Task: estimate the r²SCAN result for AgNb2B6 (space group P6/mmm).
Answer: formation energy from the elements -0.2 eV atom⁻¹

Q: What does r2SCAN+SOC give for orthorhombic Y2Si (space group Cmcm)?
A: The formation energy from the elements is -0.6 eV atom⁻¹.

Task: estimate the r²SCAN result for monoclinic KAgZn3S3O (space group Cm).
Answer: formation energy from the elements -0.9 eV atom⁻¹

Task: estimate the RPA@r2SCAN result for tetragonal TaWPd2 (space group P4mm).
Answer: formation energy from the elements -0.1 eV atom⁻¹

Q: What does RPA@r2SCAN give for monoclinic Al2C3 (space group C2/m)?
A: The formation energy from the elements is 0.6 eV atom⁻¹.

Task: estimate the GGA-PBEsol result for tetragonal ScPd5Sb (space group P4/mmm).
Answer: formation energy from the elements -0.7 eV atom⁻¹

Q: What does DFT-LDA give for trigonal RbLiZrF6 (space group P312)?
A: The formation energy from the elements is -3.8 eV atom⁻¹.

Q: What does HSE give for tetragonal BaTi2Ir2 (space group I4/mmm)?
A: The formation energy from the elements is -0.6 eV atom⁻¹.

Q: What does GGA-PBEsol give for tetragonal Ti2Rh (space group I4/mmm)?
A: The formation energy from the elements is -0.6 eV atom⁻¹.

Task: estimate the HSE result for tetragonal CuZr2As3 (space group P-4m2).
Answer: formation energy from the elements -0.8 eV atom⁻¹

Q: What does GGA-PBEsol give for tetragonal SrAl2SnSi (space group I4mm)?
A: The formation energy from the elements is -0.2 eV atom⁻¹.

Q: What does HSE give for monoclinic La3YLu2Sb3Bi3 (space group Cm)?
A: The formation energy from the elements is -1.3 eV atom⁻¹.